Compound & Symmetry & Case & Theory & Remark & Result \\
\hline
Pt$_2$Au$_2$Cu$_3$ & P$\bar{1}$, triclinic & (010) face, film 10.7 angstroms in thickness & DFT-PBEsol & - & density of states within about 0.2 eV of the Fermi level 0.458 states/eV per atom \\
SrPd$_2$Sb$_2$ & - & slab cut parallel to the (100) plane, ~14 Å thick & HISS & - & density of states within about 0.2 eV of the Fermi level 0.349 states/eV per atom \\
Co$_2$AlSi & P4/mmm, tetragonal & (110) face, film 3.8 angstroms in thickness & r2SCAN+SOC & - & density of states within about 0.2 eV of the Fermi level 0.360 states/eV per atom; largest spin moment on one atom 1.091 μB; largest orbital moment on one atom, in size 0.049 μB \\
TaAu5 & Amm2 & (010) surface, 8.4 Å film & DFT-HSE06 & doubtful: the cells may differ in a second way, such as a distortion that only some of them made, so their differences needn't come from the stated change & density of states within about 0.2 eV of the Fermi level 0.369 states/eV per atom \\
CoPt$_3$ & Pm$\bar{3}$m, cubic & (111) face, film 11.1 angstroms in thickness & DFT-PBEsol & - & density of states within about 0.2 eV of the Fermi level 1.456 states/eV per atom; spin polarisation near the Fermi level -40.35 %; largest spin moment on one atom 2.047 μB \\
NiV2Se6 & C2/m & sheet, 1 layer & SG4 & - & density of states within about 0.2 eV of the Fermi level 0.319 states/eV per atom \\
CaNi2In2 & I4/mmm & (100) surface, 8.6 Å film & HISS & - & density of states within about 0.2 eV of the Fermi level 0.429 states/eV per atom \\
CoCuInBi & Pmc21 & (110) surface, 12.9 Å film & WC & - & density of states within about 0.2 eV of the Fermi level 0.825 states/eV per atom \\
TaW$_2$Mo$_4$ & Cm, monoclinic & (010) face, film 7.9 angstroms in thickness & DFT-r2SCAN & - & density of states within about 0.2 eV of the Fermi level 0.877 states/eV per atom \\
TlFeS2 & C2/m & - & DFT-HSE06 & not the ground state; doubtful & density of states within about 0.2 eV of the Fermi level 0.314 states/eV per atom \\
Zr2ZnN & R-3m & (11-20) surface, 9.8 Å film & HISS+SOC & - & density of states within about 0.2 eV of the Fermi level 0.372 states/eV per atom \\
HfAsP & P4/nmm, tetragonal & - & DFT-HSE06 & - & density of states within about 0.2 eV of the Fermi level 0.274 states/eV per atom \\